{"compound": "Al₂Si₇C₇N₂", "space_group": "P3m1", "method": "HSE06", "smallest vertical energy difference, up to 5 eV, between the electron band and the next band near the conduction band edge in HSE06 [eV]": 0.87}
{"compound": "CuGaSiP2S", "space_group": "P31", "method": "HSE06", "smallest vertical energy difference, up to 5 eV, between the electron band and the next band near the conduction band edge in HSE06 [eV]": 0.12, "limited electron density-of-states effective mass (HSE06) [m_e]": 0.56}
{"compound": "MgAs₂Br₂", "space_group": "R3̄m", "method": "HSE06", "smallest vertical energy difference, up to 5 eV, between the electron band and the next band near the conduction band edge in HSE06 [eV]": 1.34}
{"compound": "Cd₂Sn₂Sb₃As", "space_group": "C2", "method": "HSE06", "smallest vertical energy difference, up to 5 eV, between the electron band and the next band near the conduction band edge in HSE06 [eV]": 1.13, "larger of the average electron and hole effective masses in HSE06 [m_e]": 0.27, "HSE06-calculated contrast of electron vs. hole directions": 1.9}
{"compound": "MoSe₂", "space_group": "P6₃mc", "system": "carriers: electrons", "method": "HSE06", "smallest vertical energy difference, up to 5 eV, between the electron band and the next band near the conduction band edge in HSE06 [eV]": 0.02}
{"compound": "Ge2SeS", "space_group": "P21/m", "system": "carriers: electrons", "method": "HSE06", "smallest vertical energy difference, up to 5 eV, between the electron band and the next band near the conduction band edge in HSE06 [eV]": 0.02, "limited electron density-of-states effective mass (HSE06) [m_e]": 0.61}
{"compound": "rock-salt SnTe", "space_group": "Fm-3m", "method": "HSE06", "smallest vertical energy difference, up to 5 eV, between the electron band and the next band near the conduction band edge in HSE06 [eV]": 0.37}
{"compound": "Zr₂OS₃", "space_group": "P2₁/m", "method": "HSE06", "smallest vertical energy difference, up to 5 eV, between the electron band and the next band near the conduction band edge in HSE06 [eV]": 0.00, "limited electron density-of-states effective mass (HSE06) [m_e]": 1.11}
{"compound": "Li₂SiAs₂", "space_group": "Fdd2", "system": "carriers: both", "method": "HSE06", "smallest vertical energy difference, up to 5 eV, between the electron band and the next band near the conduction band edge in HSE06 [eV]": 0.00, "smallest eigenvalue of the HSE06 hole effective mass tensor [m_e]": 0.51, "m_h* in the heaviest direction (HSE06) [m_e]": 0.71, "assured DOS mass m_d* for holes from HSE06 [m_e]": 0.58, "hole Fermi surface complexity factor (HSE06)": 0.9, "assured p-type complexity factor at the HSE06 level": 0.9}
{"compound": "NaBaP", "space_group": "P6̄2m", "method": "HSE06", "smallest vertical energy difference, up to 5 eV, between the electron band and the next band near the conduction band edge in HSE06 [eV]": 0.40, "limited electron density-of-states effective mass (HSE06) [m_e]": 0.38}
{"compound": "Zr3OS5", "space_group": "Cm", "method": "HSE06", "smallest vertical energy difference, up to 5 eV, between the electron band and the next band near the conduction band edge in HSE06 [eV]": 0.39, "limited electron density-of-states effective mass (HSE06) [m_e]": 0.95}
{"compound": "ilmenite-type ZnTiO₃", "system": "carriers: electrons", "method": "HSE06", "smallest vertical energy difference, up to 5 eV, between the electron band and the next band near the conduction band edge in HSE06 [eV]": 0.11}
{"compound": "In₂Se₃", "space_group": "Cmc2₁", "system": "carriers: both", "method": "HSE06", "smallest vertical energy difference, up to 5 eV, between the electron band and the next band near the conduction band edge in HSE06 [eV]": 0.56, "smallest eigenvalue of the HSE06 hole effective mass tensor [m_e]": 0.30, "m_h* in the heaviest direction (HSE06) [m_e]": 3.39, "assured DOS mass m_d* for holes from HSE06 [m_e]": 2.47, "hole Fermi surface complexity factor (HSE06)": 6.5, "assured p-type complexity factor at the HSE06 level": 6.5}